According to r2SCAN+rVV10, the (110) surface plane of Pb6S5Te (P2/m, monoclinic) (thickness t = 11.0 Å) has a CBM depth below vacuum of 3.98 eV.
At the mBEEF level, the (11-20) surface plane of rhodium aluminum sulfide (RhAl3S6) (R-3, rhombohedral) (thickness t = 12.0 Å) shows a CBM depth below vacuum of 5.78 eV.
At the DFT (LDA) level, a two-dimensional structure of tin mercury selenide (SnHgSe2) (R3m, rhombohedral) (1-layer-thick film) (remark: doubtful) shows a CBM depth below vacuum of 4.68 eV.
According to DFT-HSE06, the (11-20) surface plane of Th2N2Se (P-3m1, trigonal) (thickness t = 8.0 Å) has a CBM depth below vacuum of 2.02 eV.
At the DFT-r2SCAN level, the (010) surface plane of ZnCd4S4Se (Imm2, orthorhombic) (thickness t = 4.1 Å) shows a CBM depth below vacuum of 3.63 eV.
According to mTASK, the (11-20) surface of GaBN2 (P3m1) (5.7 Å film) has a CBM depth below vacuum of 1.76 eV.
At the HISS level, the (100) surface plane of AlGaAsSb (Pmm2, orthorhombic) (thickness t = 10.5 Å) shows a CBM depth below vacuum of 4.09 eV.
At the DFT (LDA) level, the (10-10) surface of CsVMo2O8 (P-3m1) (9.8 Å film) shows a CBM depth below vacuum of 4.58 eV.
At the r2SCAN+D3(BJ) level, a two-dimensional structure of Li2TeCl6 (P-31m, trigonal) (3 monolayers) shows a CBM depth below vacuum of 4.39 eV.
According to rVV10, a sheet of MnCr2O8 (P-3) (1 layer) has a CBM depth below vacuum of 7.32 eV.
According to DFT-r2SCAN, the (11-20) surface plane of Cd3Mg2STe4 (R3m, rhombohedral) (thickness t = 8.9 Å) has a CBM depth below vacuum of 3.49 eV.
At the PBEsol+D3(BJ) level, the (010) surface plane of LiCNS (Pnma, orthorhombic) (thickness t = 5.4 Å) (remark: doubtful: the cells may differ in a second way, such as a distortion that only some of them made, so their differences needn't come from the stated change) shows a CBM depth below vacuum of 2.44 eV.
According to DFT-r2SCAN, a sheet of BiAsSe3 (R3m) (3 layers) has a CBM depth below vacuum of 5.00 eV.
According to DFT-r2SCAN, the (11-20) surface plane of NiAs-type MgTe (P63/mmc, hexagonal) (thickness t = 6.3 Å) has a CBM depth below vacuum of 4.21 eV.
According to rev-vdW-DF2, a sheet of Ge2SeTe (P21/m) (1 layer) has a CBM depth below vacuum of 3.88 eV.
At the r2SCAN+rVV10 level, a two-dimensional structure of Sn4GeS5Se5 (Cm, monoclinic) (2 monolayers) (remark: doubtful) shows a CBM depth below vacuum of 5.85 eV.
At the DFT-HSE06 level, the (10-10) surface plane of scandium gallium oxide (ScGaO3) (P63/mmc, hexagonal) (thickness t = 11.4 Å) shows a CBM depth below vacuum of 3.22 eV.
At the optB88-vdW level, the (11-20) surface plane of barium zinc antimonide (BaZn2Sb2) (P-3m1, trigonal) (thickness t = 6.8 Å) shows a CBM depth below vacuum of 2.67 eV.
According to DFT-PBEsol, the (110) surface plane of gold aluminum sulfide (AuAlS2) (P2/c, monoclinic) (thickness t = 6.3 Å) has a CBM depth below vacuum of 4.26 eV.
At the HSEsol level, a sheet of CaS2C2O6F6 (R-3) (2 layers) shows a CBM depth below vacuum of 0.85 eV.
At the DFT-r2SCAN level, the (11-20) surface plane of CdBeSSe (P3m1, trigonal) (thickness t = 13.3 Å) shows a CBM depth below vacuum of 3.46 eV.
At the DFT-PBEsol level, the (11-20) surface plane of AlHgSCl (P3m1, trigonal) (thickness t = 9.1 Å) shows a CBM depth below vacuum of 3.77 eV.
According to N12-SX, the (110) surface of Cs2LuAgF6 (Fm-3m) (12.9 Å film) has a CBM depth below vacuum of 2.68 eV.
According to v2-sregTM, the (110) surface plane of CuAsO4 (I41md, tetragonal) (thickness t = 6.7 Å) has a CBM depth below vacuum of 7.37 eV.